{"formula": "wurtz-stannite MnCu2SiS4", "xc": "DD-r2SCANH", "net moment [μB/atom]": 0.6}
{"formula": "tetragonal SnGe3O4", "sg": "I4mm", "xc": "rVV10", "remark": "doubtful: the cell and its end members may not have kept one structure", "energy of mixing from SnO and GeO in the P4/nmm structure [meV/atom]": 5.010}
{"formula": "rhombohedral tungsten(IV) sulfide", "case": "[1-100] axis strained uniaxially by -0.8%", "experimental value": "unstrained WS2 (3R, R3m): optical gap 2.07 eV", "xc": "r2SCAN+D3(BJ)", "theoretical band gap [eV]": 1.2}
{"formula": "rhombohedral B2PSb", "sg": "R3m", "case": "[11-20] axis strained uniaxially by +2%", "xc": "r²SCAN", "mean transverse strain [%]": -0.273}
{"formula": "LiTiRhSi", "sg": "F-43m", "xc": "GGA-PBEsol", "mean electron mass [m_e]": 0.71}
{"formula": "trigonal YAlN2", "sg": "P3m1", "case": "[1-100] axis strained uniaxially by -1.5%", "xc": "HSE", "theoretical smallest direct gap [eV]": 3.684}
{"formula": "monoclinic SiSSe", "sg": "C2/m", "case": "1 GPa", "xc": "r2SCAN+D3(BJ)", "volume [Å³/atom]": 25}
{"formula": "monoclinic Pb4Sn2S2TeSe3", "sg": "C2", "xc": "HSE", "remark": "doubtful", "hole mass (harmonic mean over directions) [m_e]": 0.117}
{"formula": "Be3CdSe2Te2", "sg": "C2", "xc": "HISS", "theoretical band gap [eV]": 3.3}
{"formula": "La2Au", "sg": "Pnnm", "case": "on the lattice of La2Ir", "xc": "r2SCAN+SOC", "theoretical band gap [eV]": 0.0}
{"formula": "cubic VIr7", "sg": "Fm-3m", "xc": "r²SCAN", "energy of formation [eV/atom]": -0.2}
{"formula": "tetragonal K2CsOI", "sg": "P4/mmm", "xc": "rSCAN", "remark": "doubtful: it includes the strain energy of another functional's geometry", "energy of formation [eV/atom]": -1.4}
{"formula": "cubic CaAgAuIn", "sg": "F-43m", "xc": "r²SCAN", "density [g/cm³]": 8.973, "mean distance to the nearest neighbour [Å]": 3.023, "mean distance from Ag to its 8 nearest neighbours [Å]": 3.023, "mean distance from Au to its 8 nearest neighbours [Å]": 3.023}
{"formula": "trigonal YHf2N3", "sg": "P-3m1", "case": "[0001] axis strained uniaxially by +1%", "xc": "DFT-LDA", "density of states within about 0.2 eV of the Fermi level [states/eV per atom]": 0.256}
{"formula": "tetragonal Zr2AgSi", "sg": "P4/mmm", "case": "using the Zr2AgAl cell parameters", "xc": "OFR2", "density of states within about 0.2 eV of the Fermi level [states/eV per atom]": 0.787, "mean Fermi velocity [10⁵ m/s]": 3.648}
{"formula": "Rb3LuCl6", "sg": "R-3", "xc": "DFT-LDA", "volume [Å³/atom]": 31}
{"formula": "CsZnSb", "sg": "P63/mmc", "xc": "r²SCAN", "energy of formation [eV/atom]": -0.5}
{"formula": "monoclinic cadmium metatantalate", "sg": "C2/m", "xc": "MS-B86bl", "energy of formation [eV/atom]": -2.3}
{"formula": "monoclinic InAl2GaPSb3", "sg": "Cm", "xc": "r²SCAN", "density [g/cm³]": 4.677, "mean distance to the nearest neighbour [Å]": 2.545, "lattice constant a [Å]": 8.628, "lattice constant b [Å]": 8.604, "lattice constant c [Å]": 6.072, "β of the conventional cell [°]": 90.29}
{"formula": "tetragonal BeTlAlSe4", "sg": "I-4", "xc": "BEEF-vdW", "bulk modulus [GPa]": 36}
{"formula": "tetragonal Ru2AlP", "sg": "P4/mmm", "xc": "r²SCAN", "lattice constant a [Å]": 2.925, "lattice constant c [Å]": 5.953, "density [g/cm³]": 8.481, "mean distance to the nearest neighbour [Å]": 2.523}
{"formula": "Mg2Zn3Se4Te", "sg": "R3m", "xc": "SevenNet-0 (machine-learned potential)", "energy of formation [eV/atom]": -0.8}
{"formula": "tetragonal Sn3GeO8", "sg": "P-4m2", "case": "+1% (110) biaxial strain", "xc": "r2SCAN+D3(BJ)-ATM", "remark": "without LO-TO splitting", "top optical phonon [cm-1]": 794}
{"formula": "tetragonal In3BN2P2", "sg": "P-4m2", "xc": "DFT-LDA", "density of states within about 0.2 eV of the Fermi level [states/eV per atom]": 0.120}